First-principles data

| Compound | Symmetry | System | Functional | Remark | Q at fixed vacancy concentration [eV] |
|---|---|---|---|---|---|
| HfN | Fm-3m | Y migration by the vacancy mechanism, on Hf's site, paired with a vacancy of Hf | RPBE on r2SCAN geometries | the same calculation in r2SCAN missed its lab check | 4.32 |
| TiTaN2 | I4_1/amd, No. 141 | vacancy-assisted Si migration, ordered alloy, substitutional on the N site, paired with a N vacancy | RPBE on r2SCAN geometries | the same calculation in r2SCAN missed its lab check | 1.98 |
| titanium monosilicide | Pnma, No. 62 | vacancy-assisted Au migration, substituting for Ti, with an Ti vacancy partner, cell setting b < c < a | r2SCAN meta-GGA | this method missed its lab check | 2.75 |
| divanadium nitride | P-31m, No. 162 | vacancy-assisted Ag migration, V-site substitutional–vacancy pair, vacancy also on the V site | PBEsol on r2SCAN geometries | the same calculation in r2SCAN missed its lab check | 2.30 |
| PtAl2 | Fm-3m | Sb migration by the vacancy mechanism, on Al's site, paired with a vacancy of Al | r2SCAN meta-GGA | this method missed its lab check | 1.06 |
| vanadium(III) nitride | P-6m2, No. 187 | vacancy-assisted Ni migration, V-site substitutional–vacancy pair, vacancy also on the V site | r2SCAN meta-GGA | this method missed its lab check | 1.64 |
| zirconium(IV) carbide | Fm-3m, No. 225 | vacancy-assisted Ni migration, substituting for Zr, as a complex with a vacant Zr site | optB86b-vdW on r2SCAN geometries | the same calculation in r2SCAN missed its lab check; a lower path may be missing | 1.92 |
| moly disilicide | I4/mmm, No. 139 | vacancy-assisted Ca migration, substituting for Si, as a complex with a vacant Si site | RPBE on r2SCAN geometries | the same calculation in r2SCAN missed its lab check; may not be converged with the cell's size | 0.33 |
| ScAl | Pm-3m | Nb migration by the vacancy mechanism, on Sc's site, paired with a vacancy of Sc | r2SCAN meta-GGA | this method missed its lab check; the whole cell distorts, so it may depend on the cell's size | 1.50 |
| IrAl | Pm-3m, No. 221 | vacancy-assisted Ru migration, substituting for Ir, as a complex with a vacant Ir site | PBEsol on r2SCAN geometries | the same calculation in r2SCAN missed its lab check; an upper bound | 5.19 |
| Mo3Si | Pm-3n | Co migration by the vacancy mechanism, on Mo's site, paired with a vacancy of Mo | RPBE on r2SCAN geometries | the same calculation in r2SCAN missed its lab check; an upper bound | 1.72 |
| molybdenum hemicarbide | Pbcn, No. 60 | vacancy-assisted Si migration, on the Mo site, paired with a V_Mo, axes a < c < b | optB86b-vdW on r2SCAN geometries | the same calculation in r2SCAN missed its lab check | 2.24 |
| Ni2Al3 | P-3m1 | Be migration by the vacancy mechanism, on Al's site, paired with a vacancy of Al | PBEsol on r2SCAN geometries | the same calculation in r2SCAN missed its lab check; an upper bound | 0.94 |
| MoP | P-6m2 | Ag migration by the vacancy mechanism, on Mo's site, paired with a vacancy of Mo | r2SCAN meta-GGA | this method missed its lab check; a structure wasn't relaxed in its final electronic state | 3.62 |
| hafnium(IV) carbide | Fm-3m, No. 225 | vacancy-assisted Ir migration, substituting for C, as a complex with a vacant C site | optB86b-vdW on r2SCAN geometries | the same calculation in r2SCAN missed its lab check | 2.98 |
| TaN | P-6m2 | Pt migration by the vacancy mechanism, on N's site, paired with a vacancy of N | PBEsol on r2SCAN geometries | the same calculation in r2SCAN missed its lab check; an upper bound | 3.04 |
| tantalum diboride | P6/mmm, No. 191 | vacancy-assisted K migration, substituting for Ta, as a complex with a vacant Ta site | PBEsol on r2SCAN geometries | the same calculation in r2SCAN missed its lab check | 6.73 |
| cobalt disilicide | Fm-3m, No. 225 | vacancy-assisted Bi migration, substituting for Si, as a complex with a vacant Si site | optB86b-vdW on r2SCAN geometries | the same calculation in r2SCAN missed its lab check | 0.38 |
| ruthenium monoaluminide | Pm-3m, No. 221 | vacancy-assisted La migration, initial configuration La on Ru site plus V(Ru), ground-state pair has La shifted to the Al site | r2SCAN meta-GGA | this method missed its lab check; an upper bound | 1.91 |
| molybdenum mononitride | Pnma, No. 62 | vacancy-assisted Sc migration, substituting for Mo, with an Mo vacancy partner, cell setting b < c < a | r2SCAN meta-GGA | this method missed its lab check; the perfect host can distort, which makes this less sure; a structure wasn't relaxed in its final electronic state | 2.52 |
| RuTi | Pm-3m, No. 221 | vacancy-assisted Mn migration, substituting for Ru, as a complex with a vacant Ru site | r2SCAN meta-GGA | this method missed its lab check; an upper bound | 4.26 |
| titanium(III) nitride | Fm-3m, No. 225 | vacancy-assisted Ni migration, substituting for Ti, as a complex with a vacant Ti site | r2SCAN meta-GGA | this method missed its lab check | 2.89 |
| trinickel silicide | Pm-3m, No. 221 | vacancy-assisted Ge migration, initial configuration Ge on Ni site plus V(Ni), ground-state pair has Ge shifted to the Si site | RPBE on r2SCAN geometries | the same calculation in r2SCAN missed its lab check; an upper bound | 0.62 |